DFT results

With DFT-PBEsol, we obtain for Ca3Ti2O7 (Imm2) (remark: doubtful) a mean electron effective mass of 1.09 m_e. Calculations on K2PbTa2O7 (I4/mmm) with DFT-r2SCAN yield a mean electron effective mass of 0.48 m_e. Calculations on C12H10P2Te2 (P1) (at 6 GPa) with r2SCAN+D3(BJ) yield a mean electron effective mass of 2.13 m_e. With SOGGA, we obtain for C22H10Cl4N2 (P-1) (at a pressure of 4 GPa) a mean electron effective mass of 1.18 m_e. With PBEsol+U+D3, we obtain for AuBiO2 (P2_1/m) a mean electron effective mass of 0.26 m_e. Calculations on CaPdO3 (P6_3/mmc) with DFT-PBEsol yield a mean electron effective mass of 0.87 m_e. With DFT-HSE06, we obtain for Cs5AuAs2 (R-3m) a mean electron effective mass of 0.23 m_e. Calculations on n-decane (C10H22) with BEEF-vdW yield a mean electron effective mass of 2.55 m_e. Calculations on SrMg2As2O8 (P-3) with AM05 yield a mean electron effective mass of 0.48 m_e. Calculations on BeCd3S4 (I-42m) with DFT-HSE06 yield a mean electron effective mass of 0.21 m_e. Calculations on K6Fe2O5 (Cm) (uniaxial [001] strain of +1.6%) with DFT-PBEsol (remark: doubtful) yield a mean electron effective mass of 1.55 m_e. With SG4, we obtain for ordered Zr0.25Ti0.75O2 (Pm) a mean electron effective mass of 3.64 m_e. Calculations on MgTe (F-43m) (at 1.5 GPa) with DFT-HSE06 yield a mean electron effective mass of 0.18 m_e. Calculations on FrAgCu2S2 (C2/c) (P-1 atomic arrangement) with DFT-r2SCAN (remark: doubtful) yield a mean electron effective mass of 0.48 m_e. Calculations on RbCrS2O8 (P-3) with DFT-PBEsol (remark: doubtful) yield a mean electron effective mass of 6.39 m_e. Calculations on CdZn3Se3Te (Ima2) with GAM yield a mean electron effective mass of 0.07 m_e.